According to r2SCAN meta-GGA, Au8Bi (P4/nmm) has a formation energy of 0.01 eV/atom. At the r2SCAN meta-GGA level, monoclinic MgRu2O5 (C2/m) shows a volume of 10.5 Å³/atom. At the r2SCAN meta-GGA level, the monoclinic NdRuSi2(001) surface (P21/m) shows a work function of 4.42 eV. According to PBEsol+DMFT at 600 K with a fixed double counting, cubic V4Fe8Ga3Si (Pm-3m) (double counting: fixed, bands: pbesol, kelvin: 600) has a magnetic ions' share of the states at the poorer edge of the gap by DMFT, taken as 0 if there is no gap or a wide band sets it of 0.00 % and a mean lasting moment of the Fe atoms by DMFT of 0.33 μB. According to r2SCAN meta-GGA, tetragonal Co8Si (I4/mmm) has a density of 8.49 g/cm³, an energy above competing phases of 55 meV/atom, a cohesive energy of 4.77 eV/atom and a states at Fermi level of 0.64 per eV per atom. At the r2SCAN meta-GGA level, ZnGeSiO5 (P-1) shows a density of 4.95 g/cm³, an energy above competing phases of 49 meV/atom and a cohesive energy of 5.22 eV/atom. According to r2SCAN+rVV10, tetragonal Sn2MoO4 (P42/m) has a density of 6.20 g/cm³, an energy above competing phases of 44 meV/atom and a cohesive energy of 5.19 eV/atom. According to DFT (PBEsol), hexagonal Zr2Mn3Si (P63/mmc) has a density of 7.45 g/cm³, an energy above competing phases of -14 meV/atom and a states at Fermi level of 1.00 per eV per atom. According to r2SCAN meta-GGA, triclinic Ag2RhHfO5 (P-1) has a volume of 12.5 Å³/atom. According to HSE06 hybrid DFT, orthorhombic Be7Si2O11 (C222) has a calculated band gap of 8.24 eV. According to r2SCAN meta-GGA, orthorhombic GaZrTaN4 (Pnma) (no spin) has a volume of 12.2 Å³/atom. At the r2SCAN meta-GGA level, hexagonal Zr6Pb3C2O (P63/mcm) shows a volume of 18.4 Å³/atom. At the r2SCAN meta-GGA level, monoclinic Mg2MoO5 (P21/m) shows a net magnetic moment of 0.00 μB/atom. According to r2SCAN+U+rVV10, α-PbO2-type manganese(II) fluoride has a net magnetic moment of 0.00 μB/atom. According to r2SCAN+rVV10, orthorhombic BaCuScTe3 (Cmcm) has a calculated band gap of 0.42 eV. At the r2SCAN meta-GGA level, hexagonal Th3Mn9Fe2B4 (P6/mmm) shows a net magnetic moment of 1.54 μB/atom.